r2SCAN+rVV10 gives the (0001) surface of PbGe2I6 (space group R-3m) a surface energy of 0.11 J/m².
r2SCAN+rVV10 predicts that Li₃AgSn(101̄1) (space group R3m, rhombohedral) has a surface energy of 0.83 J/m².
r2SCAN predicts that ZrWMo(031) (space group Imma, orthorhombic) has a surface energy of 3.10 J/m².
r2SCAN predicts that NbAl(010) (space group Cmmm, orthorhombic) has a surface energy of 1.88 J/m².
r2SCAN predicts that the (123) surface of Y3Ni2Al9 (space group Immm) (no spin) has a surface energy of 1.41 J/m².
r2SCAN+rVV10 gives Nd₃NSe₃(001) (space group Pnma, orthorhombic) a surface energy of 0.58 J/m².
r2SCAN predicts that KNaSmNbO₅(111) (space group P4/nmm, tetragonal) has a surface energy of 0.71 J/m².
r2SCAN predicts that Ti₄WIr₃(103) (space group I4/mmm, tetragonal) has a surface energy of 2.66 J/m².